Within hybrid DFT (HSE06), Br incorporated on the Te sublattice (BrTe) in ScPd₅Te in No. 123 (1 in 4) is found to have a substitution energy E_sub of 1.75 eV.
Within r2SCAN+rVV10, MgCo₆GaC₂ in No. 225 is found to have a near-Fermi-level density of states (DOS, window half-width ≈ 0.4 eV) of 0.617 states/eV per atom, a near-EF spin polarization of -14.69 % and a maximum spin magnetic moment on a single atom of 1.022 μ_B.
CuAl₄ (110) in No. 139 (8.0 Å film) was studied in EAM (force field), where its γ_surf equals 1.07 J/m².
Cd incorporated on the Cu sublattice (CdCu) in LiCu₂Si in No. 225 (1 in 16) was studied in DFT (r2SCAN) (remark: doubtful), where its substitution energy E_sub equals 1.22 eV.
Within MACE-MPA-0 (machine-learned potential), SrZn4O5 in C2/m is found to have an enthalpy of formation of -1.66 eV/atom.
Within DFT (PBEsol), neutral As on the Bi site (AsBi) in Sc₄AsSb₂Bi in No. 10 (32-atom cell) is found to have a near-Fermi-level density of states (DOS, window half-width ≈ 0.4 eV) of 0.227 states/eV per atom.
A 2D sheet of SnZnSSe in No. 156 (3 layers) was studied in GLLB-SC (remark: doubtful: the cells may differ in a second way, such as a distortion that only some of them made, so their differences needn't come from the stated change), where its electron effective mass equals 0.49 m_0.
Within r2SCAN+SOC, a neutral In vacancy in MgIr2In in P4/mmm (32-atom cell) is found to have a near-Fermi-level density of states (DOS, window half-width ≈ 0.4 eV) of 0.572 states/eV per atom.
Within HSE12s, zircon GdVO₄ (100) (7.2 Å film) is found to have an E_vac − E_CBM of 3.75 eV.
A neutral missing As atom (VAs) in BaHfAs₂ in No. 166 (28-atom cell) was studied in DFT (r2SCAN), where its average outward relaxation of the first-neighbor shell around the defect equals 0.289 Å and its largest displacement of a host atom equals 0.295 Å.
Within MACE-MPA-0 (machine-learned potential), Ag₆CuPt₇ in No. 38 is found to have an isotropic aggregate VS of 1.772 km/s and a Debye temperature from elastic constants of 234.2 K.
CsMoTeO₆ in No. 149 was studied in DFT (PBEsol) (remark: without LO-TO splitting), where its highest phonon wavenumber at q = 0 (without LO–TO splitting) equals 695 cm⁻¹.
Within DFT (r2SCAN), Hf incorporated on the Ir sublattice (HfIr) in A15 Nb₃Ir (1 in 8) (remark: doubtful) is found to have a substitution energy E_sub of 2.51 eV.
Mo₂Re₂S₅Te₃ in No. 6 was studied in rVV10, where its near-Fermi-level density of states (DOS, window half-width ≈ 0.4 eV) equals 0.447 states/eV per atom.
Within DFT (r2SCAN), LaYInGa (110) in No. 216 (7.9 Å film) is found to have a near-Fermi-level density of states (DOS, window half-width ≈ 0.2 eV) of 1.118 states/eV per atom.
Within hybrid DFT (HSE06), Ga incorporated on the Al sublattice (GaAl) (next to 9 Al and 3 Cr) in CrAl₅ in No. 15 (1 in 30) is found to have a near-Fermi-level density of states (DOS, window half-width ≈ 0.4 eV) of 0.275 states/eV per atom.